First-principles data

compound  symmetry  system  observed  method  remark  result
ordered Ta3W0.5Mo0.5  I4/mmm  -  -  PBEsol  -  lowest optical-branch frequency at the BZ center (negative for an imaginary mode) 103.5 cm-1
Fr3Ag3Sb2  R-3m  -  -  PBEsol  doubtful  orientationally averaged electronic relative permittivity ε_r,∞ 8.103; mean long-wavelength refractive index 2.847
Cr2Mg2O7  C2/m  -  -  PBEsol+DMFT  -  largest paramagnetic-state d-shell local moment at long times 0.786 μ_B; largest instantaneous d-shell moment m_inst 1.817 μ_B; m*/m_band 2.142
MnB2TiO6  R-3  neutral vacant Ti site, 40-atom cell  -  BEEF-vdW  -  calculated maximum bandgap in the neighbourhood of the Fermi energy 0.601 eV; calculated gap between the highest occupied and lowest unoccupied levels 0.000 eV
LaCaBa(100) surface  P4/nmm  9.8 Å film  -  r²SCAN+SOC  -  specific surface energy 0.5 J/m2
ZnO(11-20) surface  R3m  6.4 Å film  -  HSE06  -  mean nearest-neighbour (NN) spacing 1.903 Å; height difference between the highest and lowest nuclei in the film 4.860 Å; shortest nearest-neighbor distance 1.856 Å
Ga2CuLaMg  I-4m2  -  -  r2SCAN  -  lattice parameter a 4.312 Å; cell length c 10.99 Å
AgNiPd6  P4/mmm  neutral antisite Pd on the Ag sublattice, 32-atom cell, from the pure elements  -  r2SCAN  -  ΔE_f 0.0 eV
MnScF5  C2/c  neutral F self-interstitial, 28-atom cell, from the pure elements  -  optPBE-vdW  doubtful: it includes the strain energy of another functional's geometry  ΔE_f -3.2 eV
ordered W0.5Mo0.5Si0.5Ge1.5  Amm2  neutral antisite W on the Mo sublattice, 36-atom cell  -  PBEsol  -  density of states N(E) averaged over approximately E_F ± 0.4 eV 0.227 states/eV per atom
GaPt2Mg4Si  P-6m2  -  -  revTPSS  -  density of states N(E) averaged over approximately E_F ± 0.4 eV 0.191 states/eV per atom
Zn2Pt2La  P4/mmm  neutral vacant Pt site, 30-atom cell, from the pure elements  -  PBEsol  -  ΔE_f 2.2 eV
CuGdGe  P6_3/mmc  Si substitutional on Ge, 1 in 8  -  r2SCAN  doubtful: it includes the strain energy of another functional's geometry  substitution energy E_sub 0.1 eV
Ta2O5  Pmmn  vanadium substitutional on Ta, 25% V  undoped Ta2O5 (phase not stated): band gap 4.2 eV (300 K)  PBEsol  -  calculated maximum bandgap in the neighbourhood of the Fermi energy 1.501 eV; calculated gap between the highest occupied and lowest unoccupied levels 1.501 eV
BaSnBi2  -  (001) film, about 9 Å thick (on the ordered crystal's own axes)  -  HSE06  -  work function φ 3.9 eV
cubic Al3Ti  -  Sn substitutional on Ti, 1 in 8  -  r2SCAN  -  density of states N(E) averaged over approximately E_F ± 0.4 eV 0.519 states/eV per atom